Task: estimate the r2SCAN meta-GGA result for TiW in Cmmm.
Answer: high-frequency edge of the phonon DOS 290 1/cm, average phonon frequency 171 1/cm, Debye temp. (from avg. phonon frequency) 328 K, widest phononic band gap 0 1/cm, phonon zero-point energy E<sub>ZP</sub> 31.8 meV/atom and specific heat at constant volume at 298 K 0.202 J g⁻¹ K⁻¹